compound & space group & functional & result \\
\hline
LaPtAl & Pnma, no. 62 & r²SCAN & atomic volume 21.8 A^3/atom \\
PtAg3 & P-6m2, no. 187 & r²SCAN & smallest silver–silver separation d_min 2.83 Å; smallest platinum–platinum separation d_min 2.83 Å \\
KLiCeS3 & P21/m & r2SCAN+rVV10 & ∂Eg/∂p 22.8 meV/GPa; calculated bandgap volume deformation potential αV -0.63 eV; calculated dE_g^dir/d ln V -0.62 eV; B 27.6 GPa \\
NaYBr4 & P2/m, no. 10 & r2SCAN+rVV10 & electron effective mass along the b axis 0.43 m_0; CB effective mass me* at 5° from the a* direction 8.8 m_0 \\
MnSb2S4 & C2/m, no. 12 & r2SCAN+rVV10 & distance between the nearest antimony and sulfur atoms 2.48 Å; distance between the nearest manganese and sulfur atoms 2.54 Å \\
BaMgSiSe4 & P2_1/m, no. 11 & r2SCAN+rVV10 & EFG tensor eigenvalue Vzz for Ba -3.36 ×10²¹ V/m²; asymmetry parameter of the electric field gradient at Ba 0.44; magnitude of the Ba quadrupole coupling constant 19.2 MHz; highest nuclear quadrupole resonance frequency of barium 9.90 MHz; EFG tensor eigenvalue Vzz for Mg -1.17 ×10²¹ V/m²; asymmetry parameter of the electric field gradient at Mg 0.65 \\
C13H10ClNO & P-1, no. 2 & r²SCAN & Eg (r2SCAN, no SOC) 3.27 eV \\
Cs2Na2ZnAs2 & R-3m, no. 166 & r2SCAN+rVV10 & energy separation between the two highest valence bands 0.00 eV \\
HfRhAs & Pnma, no. 62 & r²SCAN & G-modulus 85.5 GPa; elastic modulus (E) 224 GPa; Poisson ratio (ν) 0.31; D_calc 12.2 g/cm³; B 195 GPa; AU 0.16 \\
Ag2BiTe3 & Cmcm & r2SCAN+rVV10 & atomic volume 27.6 A^3/atom \\
PtAuGe3 & C2/m, no. 12 & r²SCAN & N(EF) 0.35 per eV per atom \\
SrMg2Au & Cmcm, no. 63 & r²SCAN & atomic volume 26.2 A^3/atom \\
Sr2SnSe4 & P2_1/m, no. 11 & r2SCAN+rVV10 & ∂Eg/∂p -23.1 meV/GPa; calculated bandgap volume deformation potential αV 0.75 eV; calculated dE_g^dir/d ln V 0.75 eV; B 32.3 GPa \\
Zr3Ru & Cmcm, no. 63 & r²SCAN & imaginary part of the dielectric constant due to interband transitions at 0.5 eV 105; imaginary part of the dielectric constant due to interband transitions at 0.75 eV 63; imaginary part of the dielectric constant due to interband transitions at 1 eV 38; imaginary part of the dielectric constant due to interband transitions at 1.25 eV 29; imaginary part of the dielectric constant due to interband transitions at 1.5 eV 28; imaginary part of the dielectric constant due to interband transitions at 2 eV 22 \\
Ba2CuZnSn2 & P-6m2 & r²SCAN & E_f -0.54 eV atom⁻¹ \\
K2Rh2SnO6 & C2/m, no. 12 & r²SCAN & atomic volume 14.1 A^3/atom \\